DFT results

When Ru substituting for W in amorphous W₃₉Si₂₃N₃₈ (averaged over sites) is calculated with r²SCAN (remark: not checked against measurements; a learned potential made the glass; some hops differ from the host atom's; sites were chosen for an easy hop of the host's atom), the binding energy with an adjacent tungsten vacancy, positive when binding is favorable is -0.06 eV and the activation energy offset from tungsten self-diffusion by vacancy hopping (migration energy difference minus vacancy binding energy) is -0.19 eV.

We ran r²SCAN on Pd substituting for W in amorphous WN (averaged over sites) (remark: not checked against measurements; a learned potential made the glass; some hops differ from the host atom's; sites were chosen for an easy hop of the host's atom) and found that its binding energy with an adjacent tungsten vacancy, positive when binding is favorable is -0.22 eV.

We ran r²SCAN on Ir substituting for W in amorphous Ta₄₀W₃₅Si₂₅ (averaged over sites) (remark: not checked against measurements; a learned potential made the glass; only 2 sites gave a value; sites were chosen for an easy hop of the host's atom) and found that its binding energy with an adjacent tungsten vacancy, positive when binding is favorable is 0.23 eV, its migration energy for exchange with a neighbouring W vacancy is 1.34 eV and its activation energy offset from tungsten self-diffusion by vacancy hopping (migration energy difference minus vacancy binding energy) is -0.44 eV.

We ran PBEsol on r2SCAN geometries on Ag on W's site in amorphous W2N (mean over sites) (remark: not checked against measurements; a learned potential made the glass; sites were chosen for an easy hop of the host's atom) and found that its binding energy with an adjacent tungsten vacancy, positive when binding is favorable is 0.19 eV.

We ran RPBE on r2SCAN geometries on Ru substituting for W in amorphous Ru₄₆W₂₈N₂₆ (averaged over sites) (remark: not checked against measurements; a learned potential made the glass; only 2 sites gave a value; sites were chosen for an easy hop of the host's atom) and found that its binding energy with an adjacent tungsten vacancy, positive when binding is favorable is -0.06 eV.

When Ir substituting for W in amorphous W₆₄B₂₀N₁₆ (averaged over sites) is calculated with r²SCAN (remark: not checked against measurements; a learned potential made the glass; sites were chosen for an easy hop of the host's atom), the binding energy with an adjacent tungsten vacancy, positive when binding is favorable is 0.12 eV, the migration energy for exchange with a neighbouring W vacancy is 0.84 eV and the activation energy offset from tungsten self-diffusion by vacancy hopping (migration energy difference minus vacancy binding energy) is -0.17 eV.

When Mo substituting for W in amorphous Ru₄₆W₂₈N₂₆ (averaged over sites) is calculated with RPBE on r2SCAN geometries (remark: not checked against measurements; a learned potential made the glass; only 2 sites gave a value; sites were chosen for an easy hop of the host's atom), the binding energy with an adjacent tungsten vacancy, positive when binding is favorable is -0.05 eV, the migration energy for exchange with a neighbouring W vacancy is 1.10 eV and the activation energy offset from tungsten self-diffusion by vacancy hopping (migration energy difference minus vacancy binding energy) is -0.16 eV.

When Ir on W's site in amorphous W2N (mean over sites) is calculated with RPBE on r2SCAN geometries (remark: not checked against measurements; a learned potential made the glass; some hops differ from the host atom's; sites were chosen for an easy hop of the host's atom), the binding energy with an adjacent tungsten vacancy, positive when binding is favorable is 0.03 eV.

When Rh on W's site in amorphous W50Si20N30 (mean over sites) is calculated with RPBE on r2SCAN geometries (remark: not checked against measurements; a learned potential made the glass; sites were chosen for an easy hop of the host's atom), the binding energy with an adjacent tungsten vacancy, positive when binding is favorable is 0.27 eV and the activation energy offset from tungsten self-diffusion by vacancy hopping (migration energy difference minus vacancy binding energy) is -0.91 eV.

We ran PBEsol on r2SCAN geometries on Ru substituting for W in amorphous W₃₆Si₁₄N₅₀ (averaged over sites) (remark: not checked against measurements; a learned potential made the glass; only 2 sites gave a value; sites were chosen for an easy hop of the host's atom) and found that its binding energy with an adjacent tungsten vacancy, positive when binding is favorable is -0.25 eV.

When Au substituting for W in amorphous W₂N (averaged over sites) is calculated with PBEsol on r2SCAN geometries (remark: not checked against measurements; a learned potential made the glass; sites were chosen for an easy hop of the host's atom), the binding energy with an adjacent tungsten vacancy, positive when binding is favorable is 0.11 eV.

We ran RPBE on r2SCAN geometries on Cu on W's site in amorphous W4N (mean over sites) (remark: not checked against measurements; a learned potential made the glass; sites were chosen for an easy hop of the host's atom) and found that its binding energy with an adjacent tungsten vacancy, positive when binding is favorable is 0.10 eV, its migration energy for exchange with a neighbouring W vacancy is 0.39 eV and its activation energy offset from tungsten self-diffusion by vacancy hopping (migration energy difference minus vacancy binding energy) is -0.45 eV.

We ran RPBE on r2SCAN geometries on Cu substituting for W in amorphous Ta₄₀W₃₅Si₂₅ (averaged over sites) (remark: not checked against measurements; a learned potential made the glass; only 1 site gave a value; sites were chosen for an easy hop of the host's atom) and found that its binding energy with an adjacent tungsten vacancy, positive when binding is favorable is 0.27 eV, its migration energy for exchange with a neighbouring W vacancy is 1.93 eV and its activation energy offset from tungsten self-diffusion by vacancy hopping (migration energy difference minus vacancy binding energy) is -0.93 eV.

When Bi substituting for W in amorphous W₂N (averaged over sites) is calculated with RPBE on r2SCAN geometries (remark: not checked against measurements; a learned potential made the glass; sites were chosen for an easy hop of the host's atom), the binding energy with an adjacent tungsten vacancy, positive when binding is favorable is 1.11 eV.

When Re substituting for W in amorphous WN (averaged over sites) is calculated with PBEsol on r2SCAN geometries (remark: not checked against measurements; a learned potential made the glass; some hops don't start from their lowest state; sites were chosen for an easy hop of the host's atom), the binding energy with an adjacent tungsten vacancy, positive when binding is favorable is 0.03 eV, the migration energy for exchange with a neighbouring W vacancy is 1.24 eV and the activation energy offset from tungsten self-diffusion by vacancy hopping (migration energy difference minus vacancy binding energy) is -0.02 eV.